When SrFeCO2 (P4/mmm, tetragonal) is calculated with DFT (PBE), the density of electronic states g(E) within roughly 0.2 eV on either side of the Fermi level is 0.334 states/eV per atom, the spin polarization around the Fermi energy is 2.62 % and the maximum site-projected spin moment is 2.034 μ_B.
We ran DFT (PBE) on Ti3NiSi4 (Pmm2) (at 16 GPa) and found that its density of electronic states g(E) within roughly 0.2 eV on either side of the Fermi level is 0.632 states/eV per atom.
We ran DFT (PBEsol) on a freestanding sheet of Zr2WHfSe8 (remark: doubtful: the average over energy may be far from the value at the Fermi level itself, and can even change the other way) and found that its density of electronic states g(E) within roughly 0.2 eV on either side of the Fermi level is 0.527 states/eV per atom.
We ran DFT (PBE) on NaLaVO4 (I4mm, tetragonal) and found that its density of electronic states g(E) within roughly 0.2 eV on either side of the Fermi level is 0.508 states/eV per atom, its spin polarization around the Fermi energy is 87.45 % and its maximum site-projected spin moment is 0.746 μ_B.
We ran DFT (PBEsol) on TaNbCN (P4/mmm, tetragonal) and found that its density of electronic states g(E) within roughly 0.2 eV on either side of the Fermi level is 0.410 states/eV per atom and its mean Fermi velocity ⟨v_F⟩ is 8.215 10⁵ m/s.
When ordered In2S1.5Te1.5 (C2/m, monoclinic) (-1% biaxial strain in the (100) plane) is calculated with rVV10, the density of electronic states g(E) within roughly 0.2 eV on either side of the Fermi level is 0.178 states/eV per atom, the E(ε) − E(0) is 1.230 meV/atom and the avg. in-plane stress (+ = tension) is -0.750 GPa.
We ran r2SCAN meta-GGA on IrAl3 (R-3m, rhombohedral) (-2.4% uniaxial strain along [1-100]) and found that its density of electronic states g(E) within roughly 0.2 eV on either side of the Fermi level is 0.356 states/eV per atom, its E(ε) − E(0) is 5.906 meV/atom and its applied uniaxial stress (σ > 0 for tension) is -5.322 GPa.
When A15 Ti3Au (+2% biaxial strain in the (001) plane) is calculated with DFT-LDA, the density of electronic states g(E) within roughly 0.2 eV on either side of the Fermi level is 0.970 states/eV per atom, the E(ε) − E(0) is 12.70 meV/atom and the avg. in-plane stress (+ = tension) is 5.885 GPa.
We ran PW91 on In4AlN3Sb2 (R3m) (remark: doubtful) and found that its density of electronic states g(E) within roughly 0.2 eV on either side of the Fermi level is 0.234 states/eV per atom.
When Fe4P (Pm-3m) is calculated with DFT (PBE), the density of electronic states g(E) within roughly 0.2 eV on either side of the Fermi level is 1.009 states/eV per atom, the spin polarization around the Fermi energy is -67.78 % and the maximum site-projected spin moment is 3.218 μ_B.
We ran DFT (PBE) on LaHg2 (P6/mmm, hexagonal) and found that its density of electronic states g(E) within roughly 0.2 eV on either side of the Fermi level is 0.674 states/eV per atom and its mean Fermi velocity ⟨v_F⟩ is 5.583 10⁵ m/s.
When B2 IrAl (Pm-3m) is calculated with DFT (PBE) (remark: doubtful), the density of electronic states g(E) within roughly 0.2 eV on either side of the Fermi level is 0.267 states/eV per atom and the mean Fermi velocity ⟨v_F⟩ is 4.558 10⁵ m/s.
When a freestanding sheet of ReSTe (on the lattice of WSTe) is calculated with WC, the density of electronic states g(E) within roughly 0.2 eV on either side of the Fermi level is 1.013 states/eV per atom.
We ran r2SCAN meta-GGA on Cs2BaHfS4 (P-3m1, trigonal) and found that its density of electronic states g(E) within roughly 0.2 eV on either side of the Fermi level is 0.682 states/eV per atom.
We ran DFT-LDA on Zr2PbO3 (P-6m2, hexagonal) and found that its density of electronic states g(E) within roughly 0.2 eV on either side of the Fermi level is 0.504 states/eV per atom.
We ran DFT (PBEsol) on AuPd4 (R-3m, rhombohedral) and found that its density of electronic states g(E) within roughly 0.2 eV on either side of the Fermi level is 1.678 states/eV per atom.
When ordered Si0.5Ge0.5 (I-4m2, tetragonal) is calculated with PW91, the density of electronic states g(E) within roughly 0.2 eV on either side of the Fermi level is 0.379 states/eV per atom and the mean Fermi velocity ⟨v_F⟩ is 13.17 10⁵ m/s.
When Zn2Pb (Fd-3m, cubic) is calculated with DFT (PBE), the density of electronic states g(E) within roughly 0.2 eV on either side of the Fermi level is 0.469 states/eV per atom.
We ran rev-vdW-DF2 on HfP (P6_3/mmc, hexagonal) and found that its density of electronic states g(E) within roughly 0.2 eV on either side of the Fermi level is 0.521 states/eV per atom and its mean Fermi velocity ⟨v_F⟩ is 4.444 10⁵ m/s.
When MoAg (P2_1/m, monoclinic) is calculated with r2SCAN meta-GGA, the density of electronic states g(E) within roughly 0.2 eV on either side of the Fermi level is 0.492 states/eV per atom.
When CoNiO2 (R-3m, rhombohedral) (+1.5% uniaxial strain along [0001]) is calculated with DFT-LDA, the density of electronic states g(E) within roughly 0.2 eV on either side of the Fermi level is 0.605 states/eV per atom, the mean Fermi velocity ⟨v_F⟩ is 1.553 10⁵ m/s, the spin polarization around the Fermi energy is -87.94 % and the maximum site-projected spin moment is 2.216 μ_B.
We ran DFT-LDA on zinc-blende Sn0.5Ge0.5 (remark: doubtful) and found that its density of electronic states g(E) within roughly 0.2 eV on either side of the Fermi level is 0.057 states/eV per atom.
We ran revPBE+D3(BJ) on La2CuAl (P4/mmm, tetragonal) and found that its density of electronic states g(E) within roughly 0.2 eV on either side of the Fermi level is 0.866 states/eV per atom and its mean Fermi velocity ⟨v_F⟩ is 3.221 10⁵ m/s.
When ScFe5 (P6/mmm, hexagonal) (at 6 GPa) is calculated with DFT (PBE), the density of electronic states g(E) within roughly 0.2 eV on either side of the Fermi level is 0.902 states/eV per atom, the spin polarization around the Fermi energy is 8.21 % and the maximum site-projected spin moment is 1.920 μ_B.
When SrVO2Se (P4/mmm, tetragonal) (on the lattice of SrNbO2Se) is calculated with DFT (PBEsol), the density of electronic states g(E) within roughly 0.2 eV on either side of the Fermi level is 0.422 states/eV per atom.
When FeNi3CuAl3 (P4mm) is calculated with DFT-LDA, the density of electronic states g(E) within roughly 0.2 eV on either side of the Fermi level is 0.485 states/eV per atom.
We ran DFT (PBE) on NbTi3Si3Ge (Pm, monoclinic) (-1% uniaxial strain along [100]) and found that its density of electronic states g(E) within roughly 0.2 eV on either side of the Fermi level is 0.579 states/eV per atom.
When NiCu3Al4 (P4/mmm) (-0.75% biaxial strain in the (110) plane) is calculated with DFT (PBE), the density of electronic states g(E) within roughly 0.2 eV on either side of the Fermi level is 0.221 states/eV per atom.
We ran TPSS on Au7Zn (P2/m, monoclinic) and found that its density of electronic states g(E) within roughly 0.2 eV on either side of the Fermi level is 0.283 states/eV per atom.
We ran r2SCAN meta-GGA on B2 AlRu and found that its density of electronic states g(E) within roughly 0.2 eV on either side of the Fermi level is 0.747 states/eV per atom and its mean Fermi velocity ⟨v_F⟩ is 5.870 10⁵ m/s.
We ran vdW-DF-cx on CaPbNb2O6 (P4/mmm) and found that its density of electronic states g(E) within roughly 0.2 eV on either side of the Fermi level is 0.326 states/eV per atom.
When FeNiBAs (Pm, monoclinic) (at 6 GPa) is calculated with DFT (PBEsol), the density of electronic states g(E) within roughly 0.2 eV on either side of the Fermi level is 0.552 states/eV per atom, the spin polarization around the Fermi energy is -21.56 % and the maximum site-projected spin moment is 0.794 μ_B.